When the (110) surface of PaPd2Bi [Fm-3m] is calculated with PET-MAD, on a structure that it relaxed and DFT didn't, the adsorption energy of atomic hydrogen with the structure optimized and evaluated by a machine-learning potential is -0.40 eV. We ran PET-MAD, on a structure that it relaxed and DFT didn't on the (110) face of cubic Hg3 Pa1 [Fm-3m] and found that its adsorption energy of atomic hydrogen with the structure optimized and evaluated by a machine-learning potential is -0.18 eV. We ran learned potential, on a structure that it relaxed and DFT didn't on the (210) face of orthorhombic As1 Rh1 Ti1 [Pnma] and found that its adsorption energy of atomic hydrogen with the structure optimized and evaluated by a machine-learning potential is -0.67 eV. We ran learned potential, on a structure that it relaxed and DFT didn't on the (101) face of orthorhombic Nd1 Rh1 Sb1 [Pnma] and found that its adsorption energy of atomic hydrogen with the structure optimized and evaluated by a machine-learning potential is -0.52 eV, its CH3 adsorption energy from relaxation with a machine-learned potential is 0.32 eV and its adsorption energy difference E_ads(H) − E_ads(CH3) from MLIP relaxations is -0.84 eV.